Formula; Symmetry; System; Functional; Result; lab value
Ca2MgO3; P-3m1; Ga incorporated on the Mg sublattice, on 1 of 4 sublattice sites; DD-RSH-CAM; "calculated widest gap near the Fermi level 3.587 eV; calculated gap between filled and empty levels 1.855 eV; net spin moment of the cell 0.999 μB; largest spin moment on one atom 0.417 μB"; -
BeZn7Te8; Amm2; Al substituting for Zn (site 1 of 4), 1 in 14; HSE06; "calculated widest gap near the Fermi level 2.147 eV; calculated gap between filled and empty levels 0.000 eV"; -
BaCdP2O7; P-1; neutral P-on-Cd antisite, 44-site supercell; B3LYP; "calculated widest gap near the Fermi level 3.114 eV; calculated gap between filled and empty levels 3.114 eV; net spin moment of the cell 1 μB; largest spin moment on one atom 0.262 μB"; -
Ag3SI; R3; -; HSE06; "calculated widest gap near the Fermi level 1.612 eV; calculated gap between filled and empty levels 1.612 eV"; Ag3SI (β, Pm-3m): optical gap = 1.11 eV (298 K, annealed, photoacoustic spectroscopy)